First-principles data

Q: What does harmonic transition-state theory on RPBE//rev-vdW-DF2 give for cleavage of SiH3Cl* into SiH3* + Cl* on a tetragonal WSi2(112) slab terminated by Si and pre-covered by 9.6 CO per nm² (slab area 1.24 × 10⁻¹⁴ cm² per cell) (remark: the layer has a lower arrangement that the search missed; the surface itself rearranges; counts from the reactant's rearranged layer; the top may be too high, as its layer is in a higher form than the reactant's; the search may have missed a lower arrangement of the layer; may include a further rebuilding of the surface; the layer is metastable)?
A: The log10 of the reaction probability per collision from the gas (300 °C, if the layer doesn't block it) is -26.9.

Q: What does PBEsol on HSE06 geometries give for Ca on Ga's site next to interstitial Li in β-Ga2O3 in C2/m (charge +1, spin 1/2, on the Ga site with 6 O at a mean 2.00 Å, about C1 symmetry, nucleus: Ga with 4 O at 1.80 to 1.91 Å, 1.91 Å from the atom with the most spin)?
A: The quadrupole coupling eQVzz/h of ⁶⁹Ga is 27.8 MHz and the net spin on the atom (in its Voronoi cell) is -0.003 electrons.

Q: What does r2SCAN+rVV10 give for a 6-atom Re cluster on bare WC(0001), ending in W (lowest heaped or upright form)?
A: The shortest Re-Re distance within the cluster is 2.40 Å, the shortest distance to a surface W atom is 2.49 Å, the net Bader charge on the cluster is -1.50 e, the net Hirshfeld spin moment on the cluster is 0.9 μB and the adhesion energy against the free cluster frozen in this shape (positive if bound) is 20.46 eV.

Q: What does PBEsol ΔSCF on r2SCAN+rVV10 geometries give for a surface Pd atom (bonded to H and 9 Pd; 0.1 Å above the adsorbate-free surface's top heavy atom; one of 2 alike) beside reacted SiH2I2 (split into SiH (on Pd), H (on Pd) and 2 × I (on Pd)) on Pd(111) (clean surface) (coverage 0.95 × 10¹⁴ cm⁻²) (remark: its lab check passed, but had no case like this; other products may be lower)?
A: The core-level Pd 3d5/2 binding energy (from the Fermi level, calibrated to one measured line) is 335.00 eV and the core-level Pd 3d5/2 binding-energy shift (relative to the substrate's own line) is -0.09 eV.

Q: What does HISS give for interstitial H near the interface of SiO2 on relaxed Si0.75Ge0.25(001) (8.6 Å into the Si0.75Ge0.25 from interface 1, bonded to 2 Si at charge +1, bonded to 1 Si at charge -1, Fermi level at the VBM of Si0.75Ge0.25, against H2 molecules) (remark: one site in one model; its depth differs with its charge; not checked against measurements)?
A: The formation energy (charge -1) is 2.39 eV.

Q: What does r2SCAN+rVV10 give for a gain peak (mostly the rock of CH3 bonded to N; the 4th highest in wavenumber of 4 such) in the infrared difference spectrum (after less before, reacting groups only, field normal to the surface, 20 cm-1 line width) of the step SiMe2(NMe2)2 → SiMe2(NMe2)* + NMe2* on bare (0001) surface of α-Al2O3 (computational cell 1.4 nm² in area) (remark: such values missed their lab check in r2SCAN+rVV10; other bonds also changed, which the equation doesn't show; the product may have lower forms)?
A: The harmonic wavenumber is 1155 cm-1.

Q: What does RPBE give for a Ge dangling bond (backed by two Ge and one Si) near the interface of SiO2 on relaxed Si0.25Ge0.75(001) (0.5 Å into the Si0.25Ge0.75 from interface 2, total charge 0, reaction: Ge• + HCl → Ge-Cl + H) (remark: one path at one site in one model; not checked against measurements)?
A: The reaction energy (final less initial state) is 1.39 eV.

Task: estimate the TASK on r2SCAN geometries result for ZnO (P63mc) with Br on 1.39% of the O sites (5.9×10²⁰ cm⁻³) (periodic array of neutral dopants, at the undoped r2SCAN lattice, no spin-orbit coupling) (remark: not checked against measurements).
Answer: calculated band gap of the undoped host 2.066 eV

Task: estimate the binary-encounter-Bethe (BEB) theory on G0W0 levels//ωB97X-D3(BJ) result for gaseous PbH2 (name: lead dihydride) (remark: not checked against measurements; too low, as an outer core shell is left out).
Answer: electron energy at the peak of the ionization cross section 47 eV

Task: estimate the DFT-r2SCAN result for an O atom (bonded to 2 In and 2 Zn; 2.62 Å from the defect) at interstitial H (charge +1; as a hydroxyl; nearest metals In at 2.6 Å, Ga at 2.6 Å, In at 2.7 Å, In at 3.1 Å and In at 3.2 Å) in amorphous In-Ga-Zn oxide (In:Ga:Zn = 2:1:3) (remark: such values missed their lab check; a learned potential made the glass; includes a lasting rearrangement of the glass).
Answer: quadrupole coupling C_Q of ¹⁷O 2.87 MHz and field-gradient asymmetry η 0.31

Q: What does RPBE//r2SCAN+rVV10 give for the etch step (*Ge)(*GeH)2Ge• + Br2(g) → (*Ge)(*GeH)2GeBr + Br(g) (the dangling bond taking Br from Br2) on H-Ge(110) surface with each top Ge atom singly terminated (simulation box with 1.36 nm² in-plane area) (remark: not checked against measurements; without the halogen atom's spin-orbit coupling)?
A: The adsorption energy before reaction (negative if bound) is 0.03 eV, the reaction energy (from the separated reactants to the separated products) is -0.62 eV and the reaction energy (from the separated reactants to the adsorbed products, before desorption) is -1.08 eV.

Q: What does DFT-HSE06 give for the Nb_Hf-La_Hf complex in monoclinic hafnia (charge +2, spin 1, about C1 symmetry, nucleus: O with 3 Hf at 2.13 to 2.29 Å and 1 O at 2.36 Å, with the most spin)?
A: The isotropic ¹⁷O hyperfine coupling a is -22.5 MHz, the axial ¹⁷O hyperfine coupling b (A∥ = a + 2b) is -60.4 MHz, the quadrupole coupling eQVzz/h of ¹⁷O is -14.2 MHz, the field-gradient asymmetry η is 0.18, the net spin on the atom (in its Voronoi cell) is 0.809 electrons and the net s spin on the atom (in its PAW sphere) is 0.012 electrons.

Task: estimate the DFT-r2SCAN result for an O atom (bonded to 1 In and 3 Zn; 3.18 Å from the defect) at an O vacancy (charge +2; the missing O was bonded to 2 In and 2 Zn; nearest metals Zn at 2.2 Å, Zn at 2.7 Å, In at 2.8 Å, In at 3.0 Å and Zn at 3.1 Å) in non-crystalline In-Zn oxide of metal composition In:Zn = 1:2 (remark: such values missed their lab check; a learned potential made the glass).
Answer: quadrupole coupling C_Q of ¹⁷O -2.81 MHz and field-gradient asymmetry η 0.80

Q: What does DFT-HSE06 give for Nb on Ge's site next to a vacancy of Ge in rutile GeO2 in P42/mnm (in the lowest form on its migration path) (remark: a rival form or path lies close; not checked against measurements)?
A: The relaxation volume (charge -3, Fermi level at the valence band top) is 15.2 Å³ and the relaxation volume (charge -3, Fermi level at the conduction band bottom) is -10.1 Å³.

Q: What does DFT-HSE06 give for the Sc_Zr-Sc_Zr complex in monoclinic zirconium dioxide (defect charge -1, electron spin 1/2, point symmetry ~C1) (remark: this charge is never the stable one)?
A: The net spin on all the O atoms is 1.03 electrons, the net spin on all the Sc atoms is -0.02 electrons and the net spin on all the Zr atoms is -0.02 electrons.

Task: estimate the r2SCAN on r2SCAN+rVV10 geometries result for one He atom in SnO2 glass (remark: not checked against measurements; a learned potential made the glass).
Answer: barrier to permeation (highest point of the easiest path through the glass, relative to the free gas, median over 5 cells) 1.75 eV and barrier to diffusion (highest point of the easiest path through the glass, relative to the lowest site, median over 5 cells) 1.37 eV

Task: estimate the DD-PBE0 on HSE06 geometries result for Fe on B's site in BN in F-43m (charge 0, spin 5/2, about Td symmetry, nucleus: Fe with 4 N at 1.81 Å, part of the defect and with the most spin).
Answer: net spin on the atom (in its Voronoi cell) 3.912 electrons

Q: What does RPBE give for S diffusion along the coincidence interface of Rh(111) with bcc Ta(110) (6:5 coincidence cell, rotation angle 19.5°, Ta strained by -0.4% and -2.4%) (remark: the same calculation in r2SCAN missed its lab check; an idealized interface)?
A: The energy of the substitutional S above the most stable state of S there is 0.00 eV.

Q: What does PBEsol ΔSCF on r2SCAN geometries give for the Si_Y-Hf_Y complex in bixbyite yttria (charge 0, on the Y site with 6 O at 2.25 to 2.33 Å, atom: O with 1 Hf at 2.05 Å and 2 Y at 2.17 to 2.19 Å, 2.1 Å from the defect) (remark: such values missed their lab check)?
A: The core-level O 1s binding-energy shift (relative to the perfect crystal) is -0.35 eV.

Q: What does harmonic transition-state theory on optB88-vdW//rev-vdW-DF2 give for cyclo[CH(SiCl2)CHCHCHCH]* dissociating to (Cp)* + SiCl2* on the molybdenum/silicon-terminated tetragonal MoSi2(110) surface (remark: the same calculation in rev-vdW-DF2 missed its lab check on barriers)?
A: The log10 of the forward rate constant in s⁻¹ (200 °C) is 4.0, the log10 of the forward rate constant in s⁻¹ (300 °C) is 5.9, the log10 of the forward rate constant in s⁻¹ (400 °C) is 7.3 and the log10 of the backward rate constant in s⁻¹ (300 °C, per site at unit coverages) is 10.6.

Q: What does DFT-r2SCAN give for the 102 O atoms in a-InGaZnO (In:Ga:Zn = 4:1:1) (sample 6, generated by quenching, no defect introduced) (remark: not checked against measurements; a learned potential made the glass)?
A: The mean initial-state O 1s binding-energy shift (of the 18 bonded to 4 In, relative to the mean of all) is 0.06 eV, the mean initial-state O 1s binding-energy shift (of the 3 bonded to 1 In and 2 Ga, relative to the mean of all) is 0.15 eV, the mean initial-state O 1s binding-energy shift (of the 5 bonded to 1 In, 1 Ga and 1 Zn, relative to the mean of all) is 0.05 eV and the mean initial-state O 1s binding-energy shift (of the 3 bonded to 1 In, 1 Ga and 2 Zn, relative to the mean of all) is 0.29 eV.

Q: What does r2SCAN+rVV10 on rescaled rev-vdW-DF2 geometries give for subsurface B_i at the Si-terminated C49-TiSi2(021) surface (axes a < c < b, 1.2 B atoms/nm², most stable site 2.37 to 4.73 Å deep) (remark: the same calculation in rev-vdW-DF2 missed its lab check on pure metals; the real surface would probably be partly covered by its own adatoms; a host atom moved far off its site)?
A: The absorption energy (B taken from gaseous BH3 minus 3/2 H2, negative if exothermic) is 0.33 eV and the energy relative to B on the surface is 1.12 eV.

Task: estimate the PBEsol ΔSCF on r2SCAN+rVV10 geometries result for a Cl atom (bonded to Hf; Cl-Hf 2.30 Å) of intact adsorbed HfCl4 on Si(111)-2×2 with adatoms plus rest atoms, clean (coverage 0.65 × 10¹⁴ cm⁻²) (remark: not checked against measurements; the real surface's full reconstruction is left out; partly dissociated, with a bond stretched by over 18%; at best metastable, as a reacted form is lower).
Answer: core-level Cl 2p3/2 binding-energy shift (relative to Cl bonded to Hf in gaseous HfCl4) -2.03 eV

Task: estimate the HISS result for Na on Al's site in wurtzite AlN in P63mc (net spin 2 μB at charge 0 and 1 μB at charge -1, in a metastable form at charge -1) (remark: such values missed their lab check).
Answer: vertical emission energy if radiative (electron capture at charge 0) 3.86 eV, vertical photoionization energy (electron release from charge -1) 5.63 eV, vertical emission energy if radiative (hole capture at charge -1) 0.99 eV and vertical photoionization energy (hole release from charge 0) 2.76 eV

Q: What does G0W0@ωB97X-D3(BJ)//ωB97X-D3(BJ) give for gaseous RhCp2 (name: bis(cyclopentadienyl)rhodium) (remark: not checked against measurements)?
A: The binding energy of occupied level 7 (counted from the highest, with levels of like energy grouped) is 9.7 eV, the binding energy of occupied level 8 (counted from the highest, with levels of like energy grouped) is 10.3 eV, the binding energy of occupied level 9 (counted from the highest, with levels of like energy grouped) is 10.7 eV, the binding energy of occupied level 10 (counted from the highest, with levels of like energy grouped) is 12.3 eV, the binding energy of occupied level 11 (counted from the highest, with levels of like energy grouped) is 12.7 eV and the binding energy of occupied level 12 (counted from the highest, with levels of like energy grouped) is 13.0 eV.

Task: estimate the PBE0-D3(BJ)//ωB97X-D3(BJ) result for the formation of [SeCl]⁻ together with rearranged [NiPr2]⁺ by electron impact on SeCl(NiPr2)(g) (remark: not checked against measurements).
Answer: thermochemical threshold energy at 0 K 4.59 eV

Q: What does RPBE//rev-vdW-DF2 give for SiH3N(CH3)2* on Si-terminated CoSi2(111) precovered by CO* at 3.6 nm⁻² (slab area 1.12 × 10⁻¹⁴ cm² per cell) (remark: the same calculation in rev-vdW-DF2 missed its lab check on clean surfaces)?
A: The adsorption energy (negative if bound) is 0.30 eV and the change in adsorption energy from the clean surface (positive if weaker) is 0.23 eV.

Task: estimate the LAK on r2SCAN geometries result for an O atom (bonded to 4 In at 2.08 to 2.19 Å) in non-crystalline In-Zn oxide of metal composition In:Zn = 2:1 (sample 8, generated by quenching, no defect introduced) (remark: such values missed their lab check; a learned potential made the glass).
Answer: quadrupole coupling C_Q of ¹⁷O -2.29 MHz

Task: estimate the optB88-vdW//rev-vdW-DF2 result for the reaction Ni(acac)2* → Ni(CH3C(O)CC(CH3)O)(acac)* + H* on Al/Ni-terminated NiAl(110) precovered with 4.9 C2H5 per nm² (1.64 nm² cell, acac: acetylacetonate) (remark: the same calculation in rev-vdW-DF2 missed its lab check on clean surfaces' barriers; it binds differently on the clean surface).
Answer: energy of the transition state less that on the clean surface, both relative to the gas 1.28 eV

Q: What does rev-vdW-DF2 give for SiH2I adsorbed on Si-terminated PtSi(011) (axes b < a < c) precovered with 15.8 Si per nm² (1.58 nm² cell) (remark: the surface itself rearranges; the layer rearranges into a lower form than its reference; the search may have missed a lower arrangement of the layer)?
A: The net Bader charge on the adsorbate is -0.01 e, the work function change on adsorption is 0.14 eV and the highest harmonic wavenumber of the adsorbate is 2159 cm-1.

Q: What does optB88-vdW//rev-vdW-DF2 give for Al(CH3)ClF/D0_23-ZrAl3(110) (Al-terminated) (remark: the same calculation in rev-vdW-DF2 missed its lab check)?
A: The adsorption energy (negative if bound) is -1.99 eV and the formation energy (against Al(s), CH4(g), HCl(g), HF(g) and H2(g)) is -4.06 eV.

Q: What does harmonic transition-state theory on optB88-vdW//rev-vdW-DF2 give for the reaction HfCp(NH)Cl3* → HfCp(NH)Cl2* + Cl* on Hf/N-terminated HfN(100) (remark: the same calculation in rev-vdW-DF2 missed its lab check on barriers; the saddle has no imaginary mode on a rigid slab)?
A: The log10 of the forward rate constant in s⁻¹ (200 °C) is 6.5, the log10 of the forward rate constant in s⁻¹ (300 °C) is 7.6, the log10 of the forward rate constant in s⁻¹ (400 °C) is 8.3 and the log10 of the backward rate constant in s⁻¹ (300 °C, per site at unit coverages) is 7.3.